Calculated properties

We ran PBEsol on Bi2O2S in Pnnm (remark: doubtful) and found that its hole conductivity effective mass (directional harmonic mean) is 0.749 m₀. When In3AlP2As2 in Cmm2 is calculated with PBEsol, the hole conductivity effective mass (directional harmonic mean) is 0.136 m₀. When Pb2ScBiO6 in R-3 (+0.75% uniaxial strain along [0001]) is calculated with optPBE-vdW (remark: doubtful), the hole conductivity effective mass (directional harmonic mean) is 1.615 m₀. We ran r2SCAN on MgAgAlSe₃ in Cm (uniaxial [010] strain of -3%, laterally clamped) and found that its hole conductivity effective mass (directional harmonic mean) is 0.922 m₀, its strain energy is 6.119 meV/atom and its σ (uniaxial, tension positive) is -2.628 GPa. We ran PBEsol on barium aluminate in P6₃22 (-2.4% (0001) biaxial strain) (remark: doubtful) and found that its hole conductivity effective mass (directional harmonic mean) is 1.539 m₀. When digallium pentatelluride in I4/m is calculated with mBJ, the hole conductivity effective mass (directional harmonic mean) is 0.532 m₀. When silica in C2 is calculated with PBEsol (remark: doubtful), the hole conductivity effective mass (directional harmonic mean) is 4.682 m₀. When Sc2S3 in Fddd (at 1 GPa) is calculated with r2SCAN, the hole conductivity effective mass (directional harmonic mean) is 0.472 m₀. We ran r2SCAN on YScTl₂S₄ in P2/m and found that its hole conductivity effective mass (directional harmonic mean) is 0.345 m₀, its Voigt–Reuss–Hill shear modulus is 30.40 GPa, its Young's modulus (Voigt–Reuss–Hill average) is 76.51 GPa, its Voigt-Reuss-Hill Poisson ratio ν_VRH is 0.258 and its longitudinal sound velocity vl (polycrystalline) is 4.074 km/s. We ran r²SCAN+D3(BJ) on ZrPt₂Se₆ in C2/m and found that its hole conductivity effective mass (directional harmonic mean) is 0.646 m₀. When Hf₄Se₂TeS₅ in Cm is calculated with r²SCAN+SOC, the hole conductivity effective mass (directional harmonic mean) is 0.293 m₀. We ran r²SCAN+D3(BJ) on C6H4F8N2O6 in P-1 (-0.5% uniaxial strain along [100]) (remark: doubtful) and found that its hole conductivity effective mass (directional harmonic mean) is 5.866 m₀. We ran SG4 on SrBi₂TiO₆ in R3 and found that its hole conductivity effective mass (directional harmonic mean) is 3.098 m₀. When CoAsO4 in C2/m is calculated with r2SCAN (remark: doubtful), the hole conductivity effective mass (directional harmonic mean) is 3.773 m₀. We ran vdW-DF3-opt2 on PbHgSe₂ in I4̄2d and found that its hole conductivity effective mass (directional harmonic mean) is 0.942 m₀. We ran PBEsol on Tl₃WO₃F₃ in R3 (remark: doubtful) and found that its hole conductivity effective mass (directional harmonic mean) is 3.345 m₀. We ran r2SCAN on stannite-type CuMn2InSe4 in I-42m (-1% uniaxial strain along [110]) and found that its hole conductivity effective mass (directional harmonic mean) is 1.114 m₀, its highest spin moment of any atom is 4.350 μ_B, its strain energy is 0.411 meV/atom and its σ (uniaxial, tension positive) is -0.536 GPa. We ran MN15-L on cubic lead titanate and found that its hole conductivity effective mass (directional harmonic mean) is 0.440 m₀ and its optical transition energy (median) is 6.199 eV. When As₂S₂Se in R3m (-1% (0001) biaxial strain) is calculated with LAK, the hole conductivity effective mass (directional harmonic mean) is 1.803 m₀. We ran PBEsol on Cu₃TaS₃Te in R3m (uniaxial [11̄00] strain of +2%, laterally clamped) and found that its hole conductivity effective mass (directional harmonic mean) is 0.595 m₀, its strain energy is 1.803 meV/atom and its σ (uniaxial, tension positive) is 1.462 GPa. We ran PBEsol on MgPb₂ZnS₄ in I4̄ and found that its hole conductivity effective mass (directional harmonic mean) is 0.756 m₀. We ran TASK on Cs₂Rb₂AgAuP₂ in C2 and found that its hole conductivity effective mass (directional harmonic mean) is 1.843 m₀. We ran rVV10 on C18H4Cl4As4S4 in P-1 (+1.5% uniaxial strain along [001]) (remark: doubtful) and found that its hole conductivity effective mass (directional harmonic mean) is 2.870 m₀. When C₁₀H₂F₄O₂Te in P1̄ is calculated with rVV10 (remark: doubtful), the hole conductivity effective mass (directional harmonic mean) is 5.072 m₀. When HfNb₂WO₁₀ in P4 (pressure: 10 GPa) is calculated with MS-PBEl (remark: doubtful), the hole conductivity effective mass (directional harmonic mean) is 0.563 m₀. When Pb2CdBr6 in P-31m is calculated with LDA, the hole conductivity effective mass (directional harmonic mean) is 0.645 m₀. When In3ScO6 in R-3 (+1.8% shear strain between [11-20] and [0001]) is calculated with PBEsol (remark: doubtful), the hole conductivity effective mass (directional harmonic mean) is 2.108 m₀. We ran PBEsol on LiAgAuTaTe4 in P222 (remark: doubtful) and found that its hole conductivity effective mass (directional harmonic mean) is 0.526 m₀. When C₅H₃I₂N in Fmm2 (uniaxial [100] strain of +1.5%, laterally clamped) is calculated with rVV10, the hole conductivity effective mass (directional harmonic mean) is 0.973 m₀, the strain energy is 0.201 meV/atom and the σ (uniaxial, tension positive) is 0.265 GPa. We ran LDA on WSeBr2I2 in P1 (remark: doubtful) and found that its hole conductivity effective mass (directional harmonic mean) is 1.506 m₀. We ran LDA on C7H5FO2 in P21 (remark: doubtful) and found that its hole conductivity effective mass (directional harmonic mean) is 4.615 m₀. We ran PBEsol on strontium peroxide in I4/mmm (remark: doubtful) and found that its hole conductivity effective mass (directional harmonic mean) is 2.348 m₀.